First-principles data

Compound	Space group	System	Functional	Energy of formation [eV/atom]	measured
cubic Zr₆Os₇Ga₁₆	Fm3̄m	-	MS2	-0.40	-
beta-B₂O₃	-	-	DFT-r2SCAN	-2.53	B2O3 (phase not stated): formation enthalpy = -1273 kJ/mol (298 K)
monoclinic Ag₂SnF₇	C2/c	-	r²SCAN+rVV10	-1.97	-
tetragonal CdNi₂O₄	I4₁/amd	-	r²SCAN+U	-1.06	-
tetragonal ScNbO₄	I4₁/a	-	DFT-r2SCAN	-3.33	-
MgIrF6	R-3	-	DFT-r2SCAN	-2.48	-
orthorhombic Ti₃MoIr₂	Cmmm	-	DFT-r2SCAN	-0.81	-
orthorhombic Ba₄AsBr₅	Immm	-	r²SCAN+rVV10	-2.24	-
tetragonal Cu₂BeSiTe₄	I4̄	-	DFT-r2SCAN	-0.21	-
tetragonal Fe₃Pt₄Al	P4/mmm	-	DFT-r2SCAN	-0.52	-
L21 Pd₂HfAl	-	-	DFT-r2SCAN	-0.83	-
trigonal SrCd₂Cl₆	P3̄1m	-	r²SCAN+rVV10	-1.90	-
NdTb3Zn2	P21/m	-	DFT-r2SCAN	-0.27	-
rhombohedral BiInS₂	R3̄m	-	DFT-HSE06	-0.33	-
trigonal BaNb₂O₆	P3̄1m	no spin	DFT-r2SCAN	-3.10	-
Ba5Hg	C2/m	-	DFT-r2SCAN	-0.21	-
monoclinic PbPr₂Ge₂S₈	Cc	-	DFT-r2SCAN	-1.24	-
cubic CsSnCl₃	Pm3̄m	-	r²SCAN+rVV10	-1.70	-
Ag2CdBr4	I-42m	-	r²SCAN+rVV10	-0.62	-
tetragonal Sc₂MoO₆	P4₂/mnm	-	DFT-r2SCAN	-3.06	-
orthorhombic ZrSn₂Se₄	Pbam	no spin	r²SCAN+rVV10	-0.91	-
parascandolaite (KMgF₃)	-	-	DFT-r2SCAN	-3.58	-
cristobalite-like BPO₄	-	-	DFT-r2SCAN	-2.48	-
Ba4SnS5	Cm	-	r²SCAN+rVV10	-2.02	-